First-principles data

| Compound | Space group | Case | Method | Remark | Result |
|---|---|---|---|---|---|
| 4H-SiC | P63mc | interstitial N next to interstitial N, 4H polytype, charge -2, Cs symmetry, local vibrational mode: the 2nd highest of 6 found about its light atoms, mainly a stretch of C-N | DFT (r2SCAN) | further local modes may be missing | fractional contribution to the mode's kinetic energy from the defect's other nitrogen atom 0.52; squared amplitude of the normalized mass-weighted eigenvector on a C atom 1.44 Å from the defect N 0.41; polar angle θ of the displacement relative to c (other N of the two in the defect) 30 deg |
| amorphous InGaO_x (In/Ga = 1/5) | - | O atom (bonded to 3 Ga; to 4 Ga without the defect; 3.15 Å from the defect) at an O vacancy holding two H (charge 0; as two H on metals; the missing O was bonded to 1 In and 3 Ga; nearest metals Ga at 2.1 Å, Ga at 2.1 Å, In at 2.3 Å, Ga at 2.8 Å and In at 3.5 Å) | HSE06 on r2SCAN geometries | such values missed their lab check; a learned potential made the glass | C_Q(¹⁷O) 4.71 MHz |
| reduced-density amorphous InGaZnO4 (ρ = 5.53 g cm⁻³) | - | O atom (neighbours Ga at 1.85 Å (which has 4 O), Ga at 1.87 Å (4 O), In at 2.21 Å (5 O); 2.94 Å from the defect) at an O vacancy (charge 0; the missing O was bonded to 2 In and 1 Ga; nearest metals Ga at 1.8 Å, In at 1.8 Å, In at 2.7 Å, Ga at 2.9 Å and Zn at 3.3 Å) | r2SCAN ΔSCF | not checked against measurements; a learned potential made the glass | O 1s XPS binding energy shift vs. the mean over O atoms in the defect-free film 0.16 eV |
| hexagonal Ru (elemental ruthenium) | P63/mmc, #194 | Pb replacing Ru at the coherent twin interface with (10-12) twin plane | DFT (r2SCAN) | - | net Bader charge on Pb at the tighter of the fault-plane sites 0.30 e; distance from Pb to its nearest atom, on the tighter site in the fault plane 2.631 Å; QTAIM charge of Pb at a site remote from the fault 0.33 e; shortest interatomic distance to Pb at a site far from the fault 2.738 Å; relaxation volume at a bulk-like site far from the fault plane 8.1 Å³ |
| amorphous SiO2 with 4.1×10¹⁴ OH/cm² | - | reaction O-H* + RuO4 → O-RuO3(OH)* at a full inhibitor layer of 2,2,6,6-tetramethyl-3,5-heptanedione (enol) (bound by Hthd + OH* → C11H19O2* + H2O; 1.4 per nm²), less one molecule per cell,, A = 1.45 nm², P = 10 Pa | transition-state theory on rev-vdW-DF2//r2SCAN+rVV10 | not checked against measurements; one patch of a glass that a learned potential made; the product can fall back, so it assumes a further step that takes 1 s; the slab has a lower form; with estimated vibrations | log10 of the net rate per site in s⁻¹ at 150 °C, ignoring competing reactions -20.3; log10 of the net rate per site in s⁻¹ at 250 °C, ignoring competing reactions -18.8; log10 of the net rate per site in s⁻¹ at 350 °C, ignoring competing reactions -17.7 |
| gaseous Sn(OEt)⁻ | - | triplet, anion of: ethoxotin | PBE0-D3(BJ)//ωB97X-D3(BJ) | the singlet is spin-contaminated, so the true gap is probably about twice this | E(singlet) − E(triplet) 0.21 eV |
| NO adsorbate layer on the Si termination of ZrSi2(021) (axis convention c < a < b) | - | surface cell area 0.92 nm² | harmonic free energies on RPBE//rev-vdW-DF2 | not checked against measurements; rough, and ignores reactions; a lower bound, as no denser layer was counted | θeq at 200 °C and 10 Pa NO 7.6 per nm²; θeq at 300 °C and 10 Pa NO 2.2 per nm²; θeq at 400 °C and 10 Pa NO 2.2 per nm² |
| bare Cu(100) | - | ordered monolayer of the thiol C12H23F3S (R-SH → RS* + ½ H2, R = 12,12,12-trifluorododecyl), 3.16 molecules per nm², 1 per cell | rev-vdW-DF2 | not checked against measurements | bare-surface work function Φ0 4.81 eV |
| gaseous TiCl(NH2) | - | name: amidochlorotitanium | CCSD(T)//ωB97X-D3(BJ) | not checked against measurements; spin-contaminated | EA (vertical) 0.84 eV; AEA 0.93 eV; vertical detachment energy (VDE) of the anion 0.96 eV |
| TiO2 (anatase, 8 f.u. cell, 1 Si in place of Ti) | - | (001)-oriented film under +2% biaxial strain, space group P-42m, axes of the ideal anatase cell with a ≤ b | r2SCAN+rVV10 | not checked against measurements | lattice parameter a 3.806 Å; b-axis lattice constant 3.806 Å; lattice parameter c 9.219 Å; volume per formula unit 33.38 Å³ |
| bond scission in a free SnH(CF3) molecule to form SnH and CF3 | - | - | ωB97M-V//ωB97X-D3(BJ) | not checked against measurements | dissociation energy at 0 K 2.40 eV |
| chlorinated (-111) surface of monoclinic HfO2 with terminal and bridging Cl coverages of 2.3 and 6.9 nm⁻², respectively | - | MoOCl4 adsorbed, 1.31 nm² supercell | ωB97M-V//r2SCAN+rVV10 | not checked against measurements; includes the strain of a crowded layer | E_ads of the molecule (negative = bound) -0.71 eV |